Computed values

| compound | space group | system | functional | calculated band gap [eV] |
|---|---|---|---|---|
| La2AlInO6 | R-3, No. 148 | on the lattice of La2ScAlO6 | HSE12s | 6.50 |